DFT results

According to DFT (LDA), As2GaIn2Sb (space group P3m1) has an average DOS within approximately ±0.2 eV of the Fermi level of 0.077 states/eV per atom. At the PET-OMat-S (machine-learned potential) level, the (100) surface of LiYAlSi2 (space group Imm2) (4.0 Å film) shows a surface energy of 0.88 J/m². At the LDA+U level, NiAlF5 (nickel aluminum fluoride) (space group C2/m) shows a calculated energy gap between occupied and unoccupied states of 4.651 eV. According to DFT-PBEsol, a (0001) slab of Li (about 10 Å thick, with Au for the outermost Li) has an average DOS within approximately ±0.2 eV of the Fermi level of 0.338 states/eV per atom. At the hybrid DFT (HSE06) level, ordered Ga0.5Al0.5N (space group P3m1) shows a calculated largest energy gap near the Fermi level of 3.755 eV and a calculated energy gap between occupied and unoccupied states of 3.755 eV. According to WC, C6Ge3Si2Sn (space group Cm) (remark: doubtful: it includes the strain energy of another functional's geometry) has a mixing energy relative to SnSi5C6 and SnGe5C6 in the Cm structure of 7.983 meV atom⁻¹. At the vdW-DF-cx level, LuNbSe4 (lutetium niobium selenide) (space group P-6m2) (under -1% of biaxial strain in the (0001) plane) (remark: doubtful) shows an average DOS within approximately ±0.4 eV of the Fermi level of 0.765 states/eV per atom. According to DFT-PBEsol, the ordered Hf0.5Ti0.5N(110) surface (space group P4/mmm) (8.8 Å film) has an average DOS within approximately ±0.2 eV of the Fermi level of 0.503 states/eV per atom. According to DFT (r2SCAN), neutral Al on the Ni site (12-fold site) in intermetallic Ni2Al5 (space group P6_3/mmc) (28-atom cell, Ni-rich) has a ΔE_f of 2.84 eV. According to MACE-MPA-0 (machine-learned potential), a neutral K vacancy (12-fold site) in K3NbO8 (potassium niobium oxide) (space group I-42m) (24-atom cell, from the pure elements) has a ΔE_f of 3.49 eV. At the DFT (LDA) level, an atomically thin sheet of HfPtS4 (hafnium platinum sulfide) (space group P2/m) (1 layer) shows an electron affinity (EA) of 5.45 eV. According to vdW-DF, ordered PtGe0.5Si0.5 (space group Pmma) (remark: doubtful: it includes the strain energy of another functional's geometry) has an E_form of -0.25 eV per atom. According to hybrid DFT (HSE06), a Co-for-Cr substitution in FeCr2S4 (iron chromium sulfide) (space group I4_1/amd) (1 in 8) has a net spin magnetization integrated over the cell of 5 μ_B and a highest spin moment of any atom of 3.226 μ_B. According to DFT-PBEsol, the (11-20) surface of MgZnO2 (space group P3m1) (9.8 Å film) has an electron affinity (EA) of 3.67 eV. According to HSE06@PBE, a (110)-oriented surface of orthorhombic tridymite (O2Si) (space group C222_1) (4.4 Å film) has a calculated E_gap of 7.37 eV. Measurements on bulk O2Si (quartz, P3121) find a band gap of 9.0 eV (approximate). According to DFT (LDA), YScInN3 (space group Imm2) (remark: doubtful: it includes the strain energy of another functional's geometry) has an E_form of -1.66 eV per atom.